Calculations on manganese interstitial in hydrogenated SiCN glass, 39 at.% hydrogen (charge state +2, averaged over the lowest-energy site in each cell) with DFT-r2SCAN (remark: this method missed its lab check; the glass is a bond-switching model) yield a first-neighbour distance of the Mn atom of 2.01 Å.

Calculations on a Si atom (bonded to 1 O at 1.72 Å, 1 H at 1.73 Å and 3 Si at 2.32 to 2.36 Å; bonded to the added H; 1.2 Å into the Si from the interface) at interstitial H (charge -1; 2.6 Å into the Si from the interface) in a stack of SiO2/Si(110) interface with HSE06 ΔSCF (remark: atoms' shifts narrowly missed their lab check; one small model of the interface; the frozen core made Si's shifts 12% too large in test molecules) yield a Si 2p chemical shift relative to the same atom in the absence of the defect of -1.07 eV.

Calculations on the Nb_Mo+F_S complex, two substituents on neighbouring sites, in isolated free-standing monolayer 2H-MoS2 with DFT-HSE06 (remark: not checked against measurements) yield a formation energy when neutral (from bcc Nb, F2 gas, bcc Mo and α-S) of -2.41 eV.

Calculations on an In atom (bonded to 7 O; to 6 O without the defect; 3.49 Å from the defect) at interstitial H (charge -1; as a hydroxyl; nearest metals In at 2.6 Å, In at 2.6 Å, In at 2.6 Å, Ga at 2.8 Å and In at 2.9 Å) in amorphous In-Ga mixed oxide with a molar In-to-Ga ratio of 2:1 with DFT-r2SCAN (remark: not checked against measurements; a learned potential made the glass; it may ionize in a larger cell; metals trap two of the electrons, and in HSE06 such forms are almost never as stable as charge +1; without the cell's charged background, about 0.2 eV higher per unit of positive charge; with the core hole its sign may differ) yield an initial-state ΔBE(In 1s) vs. the In mean in the defect-free film of -0.09 eV and an initial-state In 1s core-level binding energy shift relative to the same atom in the defect-free structure of -0.18 eV.

With HSE06 + transition-state theory with r²SCAN prefactors, we obtain for interstitial H in amorphous In-Ga oxide (In:Ga = 3:1) (180-atom sample no. 8) (remark: a learned potential made the glass; the activation energy is too high, to judge by measurements) a defect diffusivity at 100 °C in charge state +1, as log10(D in cm²/s) of -20.6, a defect diffusivity at 200 °C in charge state +1, as log10(D in cm²/s) of -16.6, a defect diffusivity at 300 °C in charge state +1, as log10(D in cm²/s) of -14.0 and a defect diffusivity at 400 °C in charge state +1, as log10(D in cm²/s) of -12.1.

Calculations on a bilayer of MoSiGeN4 (N-Ge-N-Mo-N-Si-N from the bottom) on MoSi2N4 in AbBcBbA CaAbAaC stacking (sites labeled bottom to top, uppercase for anions and lowercase for cations, strained to the same lattice parameter) with optB86b-vdW (remark: not checked against measurements) yield a calculated electronic band gap of 1.08 eV.

With PBEsol on HSE06 geometries, we obtain for the (F_{N} + Li_{Ga}) complex in wurtzite GaN in P63mc (charge +1, spin 1/2, about Cs symmetry, nucleus: N with 4 Ga at 1.95 to 1.96 Å, 3.0 Å from the atom with the most spin, mean of 2 alike) an a_iso(¹⁴N) of 2.56 MHz, a ¹⁴N anisotropic hyperfine constant b (A∥ = a + 2b) of 2.65 MHz, a ¹⁴N quadrupole coupling constant e²qQ/h of 0.29 MHz and a spin density integrated over the atom's Voronoi cell of 0.050 electrons.

With r²SCAN+rVV10, we obtain for a ZrSSe/HfSe2 van der Waals bilayer in AbC BcA stacking, upper ZrSSe layer with S facing HfSe2, Se facing vacuum and Zr in between (sites labeled bottom to top, uppercase for anions and lowercase for cations, strained to the same lattice parameter) (remark: not checked against measurements) an energy difference ΔE from the AbC AbC configuration of 22.86 meV per unit cell, an interlayer distance between facing atomic planes of 3.196 Å, a potential step (top vacuum minus bottom vacuum) of -116.7 mV, a frequency of the shearing vibration between rigid layers of 10.4 1/cm, a wavenumber of the rigid-layer breathing mode of 29.5 1/cm and an areal density of electrons transferred from the bottom to the top layer of 1.28 ×10¹² cm⁻².